First-principles data

Cu native-oxide surrogate, Cu2O(100) with 5.6 bridging OH per square nanometer, reaction O-H* + Ru(PhEt)(Et-chd) → O-Ru(PhEt)(Et-chd·H)* (Ru(PhEt)(Et-chd) = (1-ethyl-1,4-cyclohexadiene)(ethylbenzene)ruthenium), 1.43 nm² cell by rev-vdW-DF2//r²SCAN+rVV10 (remark: r2SCAN+rVV10 missed its lab check on barriers; a lower path may exist; crowded by its periodic images) -> Ea from the adsorbed state 1.62 eV
hydroxylated monoclinic ZrO2(-111) with 4.5 bridging OH nm⁻², reaction C6H11O* + H2O → C6H12O + OH* at a full inhibitor layer of 3-hexyne (bound by hexyne + H* → C6H11*; 3.0 per nm²), 1.33 nm² cell by optB88-vdW//r²SCAN+rVV10 (remark: r2SCAN+rVV10 missed its lab check on layers' densities and losses; the top comes before the co-reactant splits) -> Ea from the adsorbed state 1.50 eV, saddle-point energy relative to the isolated reactants 0.32 eV
clean Si(001)-2×1 with rebonded SB steps, reaction Ge2H6(g) → Ge2H5* + H* (dissociative adsorption) at two neighbouring rebonded atoms at a step's foot (bare Si and bare Si), 4.73 nm² cell by rev-vdW-DF2//r²SCAN+rVV10 (remark: r2SCAN+rVV10 missed its lab check on barriers; other bonds change too; the steps were kept buckled, though a level form with spins is lower in some methods) -> activation barrier from the adsorbed state 0.15 eV
pristine Mo(110), reaction SiMe2(NMe2)2 → C6H17N2Si* + H* (by C-H scission; SiMe2(NMe2)2 = bis(dimethylamino)dimethylsilane), 1.12 nm² cell by RPBE//r²SCAN+rVV10 (remark: r2SCAN+rVV10 missed its lab check on barriers; crowded by its periodic images) -> Ea from the adsorbed state 0.22 eV
disordered RuO2 layer on Ru(0001), with 3.8 OH per nm² (a model of ruthenium's native oxide), reaction O-H* + MoOCl4 → O-MoOCl3* + HCl, 1.57 nm² cell by RPBE//r²SCAN+rVV10 (remark: r2SCAN+rVV10 missed its lab check on barriers; includes a rearrangement of the surface; its electronic state is in doubt; one patch of a glass that a learned potential made; other bonds change too) -> Ea from the adsorbed state 0.84 eV
amorphous Al2O3 with 7.2 F per nm², reaction HfCl4 → HfCl3* + Cl*, 1.11 nm² cell by optB88-vdW//r²SCAN+rVV10 (remark: r2SCAN+rVV10 missed its lab check on barriers; an unconfirmed saddle; includes a rearrangement of the surface; one patch of a glass that a learned potential made; the slab has a lower form) -> Ea from the adsorbed state 0.20 eV
pristine Ru(0001), reaction SiMe2Cl2 → C2H5Cl2Si* + H* (by C-H scission; SiMe2Cl2 = dichlorodimethylsilane), 1.01 nm² cell by optB88-vdW//r²SCAN+rVV10 (remark: r2SCAN+rVV10 missed its lab check on barriers) -> Ea from the adsorbed state 0.64 eV, saddle-point energy relative to the isolated reactants -0.09 eV
hydroxylated anatase TiO2(001), with 4.7 terminal OH per nm², reaction OH* + EtSH → SEt* + H2O (surface group's replacement), 1.28 nm² cell by r²SCAN+rVV10 (remark: not checked against measurements; the barrier may be largely the molecule's release from another site) -> activation barrier from the adsorbed state 0.75 eV, energy of the transition state above the separated reactants 0.07 eV, ΔE‡_rev (adsorbed products) 0.20 eV, overall barrier height, largest energy difference between any state and a later, higher one, counting desorption 1.00 eV
GaN(10-10) surface without adsorbates, reaction HfCl4 → HfCl3* + Cl* (dissociative adsorption), 0.99 nm² cell by HSE06-D3(BJ)//r²SCAN+rVV10 (remark: r2SCAN+rVV10 missed its lab check on barriers) -> activation barrier from the adsorbed state 0.34 eV, energy of the transition state above the separated reactants -4.03 eV, reverse barrier 0.01 eV
4H-SiC(0001) with 1 ML of OH (one atop each surface Si), reaction Mo(CO)6 → Mo(CO)5* + CO, 0.98 nm² cell by ωB97M-V//r²SCAN+rVV10 (remark: r2SCAN+rVV10 missed its lab check on barriers; on the hexagonally stacked one of this polytype's two terraces) -> Ea from the adsorbed state 1.36 eV, saddle-point energy relative to the isolated reactants 0.91 eV
Cl-terminated Si(001)-(2×1), reaction GeCl2(g) + Cl* → GeCl3* (insertion in a surface bond) at a surface Ge atom next to Si, 2.36 nm² cell by HSE06-D3(BJ)//r²SCAN+rVV10 (remark: not checked against measurements) -> Ea (from the adsorbed state) 0.69 eV, ΔETS (vs. separated reactants) 0.22 eV, reverse barrier 1.06 eV, effective barrier (largest climb from any state to a later one along the reaction path) 0.69 eV
bare Cu(111) surface, reaction Et* → CH2=CH2* + H* (ligand's decomposition on a metal; following C2H6 → Et* + H), 0.88 nm² cell by RPBE//r²SCAN+rVV10 -> activation energy Ea 0.88 eV, reverse barrier 0.51 eV
wurtzite-structure (B4) CoO(0001) with 5.7 bridging OH per nm², standing in for the native oxide of cobalt, reaction O-H* + RuCp2 → O-Ru(C5H5)* + CpH (RuCp2 = bis(cyclopentadienyl)ruthenium), 1.40 nm² cell by HSE06-D3(BJ)//r²SCAN+rVV10 (remark: r2SCAN+rVV10 missed its lab check on barriers) -> Ea from the adsorbed state 2.18 eV, saddle-point energy relative to the isolated reactants 1.41 eV
β-Si3N4(0001) terminated with 6.0 NH2 and 6.0 NH groups per nm², reaction N-Hf(NEtMe)3* + NH3 + NH3 → N-Hf(NH2)(NEtMe)2* + HNEtMe + NH3 (co-reactant's ligand exchange; following N-H* + Hf(NEtMe)4 → N-Hf(NEtMe)3* + HNEtMe; the grafted Hf is bonded to one NH and one NH2 of the surface), 1.50 nm² cell by RPBE//r²SCAN+rVV10 (remark: r2SCAN+rVV10 missed its lab check on barriers) -> activation barrier from the adsorbed state 1.07 eV, energy of the transition state above the separated reactants 0.74 eV, ΔE‡_rev (adsorbed products) 0.63 eV, overall barrier height, largest energy difference between any state and a later, higher one, counting desorption 1.07 eV
amorphous HfO2 with 6.7 OH per nm², reaction O-H* + HfCp(OMe)3 → O-Hf(C5H5)(OMe)2* + MeOH (HfCp(OMe)3 = (cyclopentadienyl)trimethoxohafnium), 1.19 nm² cell by HSE06-D3(BJ)//r²SCAN+rVV10 (remark: r2SCAN+rVV10 missed its lab check on barriers; one patch of a glass that a learned potential made) -> Ea from the adsorbed state 0.85 eV, saddle-point energy relative to the isolated reactants -1.93 eV
hydroxylated low-quartz SiO2(0001) with 9.7 geminal Si-OH per nm², etch step (*O)SiF3 + HF(g) + H2O(g) → *OH + H2O(g) + SiF4(g) (HF breaking the last Si-O back bond, with H2O as the proton's relay; once the site has reacted with 1 HF), 1.44 nm² cell by r²SCAN+rVV10 (remark: this method missed its lab check on barriers; a higher saddle may lie on the way) -> Ea (relative to an intermediate) 1.10 eV, ΔETS (relative to the separated reactants) -0.29 eV, reverse reaction barrier with an intermediate as the initial state 1.14 eV, maximum energy climb along the path through desorption, from any state to a later one 1.21 eV